First-principles data

Mg4PdTl (I422) by DFT-r2SCAN (remark: without LO-TO splitting) -> highest Γ-point phonon frequency 258 cm^-1
monoclinic Cu2SiS3 (Cc), +3.6% uniaxial strain along [001] by DFT-r2SCAN (remark: without LO-TO splitting) -> highest Γ-point phonon frequency 548 cm^-1
NaLi₃B₂F₁₀ (C2/m, No. 12), +1% biaxial strain in the (001) plane, other dimensions held by DFT-r2SCAN (remark: without LO-TO splitting) -> highest Γ-point phonon frequency 1089 cm^-1
ordered TiS₁.₂₅Te₀.₇₅ (P3m1, No. 156), +1.2% uniaxial strain along [11-20] by r2SCAN+D3(BJ) (remark: without LO-TO splitting) -> highest Γ-point phonon frequency 368 cm^-1
ordered Cd₀.₂₅Hg₀.₇₅Te (P4̄m2, No. 115) by N12 (remark: without LO-TO splitting) -> highest Γ-point phonon frequency 142 cm^-1
SnHg₄Se₄Te (R3m, No. 160) by r2SCAN+rVV10 (remark: without LO-TO splitting) -> highest Γ-point phonon frequency 167 cm^-1
K₂GaAlO₄ (I4̄, No. 82) by DFT-HSE06 (remark: without LO-TO splitting) -> highest Γ-point phonon frequency 828 cm^-1
ScPtRh2 (P4/mmm), at 10 GPa by DFT-PBEsol (remark: without LO-TO splitting) -> highest Γ-point phonon frequency 269 cm^-1
ordered PbS₀.₂₅Se₀.₇₅ (Pmmm, No. 47) by DFT-HSE06 (remark: without LO-TO splitting) -> highest Γ-point phonon frequency 180 cm^-1
LaCdAsO (P4/nmm), on the lattice of LaZnAsO by DFT-HSE06 (remark: without LO-TO splitting) -> highest Γ-point phonon frequency 433 cm^-1
InAl₃P₂As₂ (P4̄m2, No. 115) by DFT-PBEsol (remark: without LO-TO splitting) -> highest Γ-point phonon frequency 417 cm^-1
Al₅PAsSb₃ (R3m, No. 160) by DFT-r2SCAN (remark: without LO-TO splitting) -> highest Γ-point phonon frequency 428 cm^-1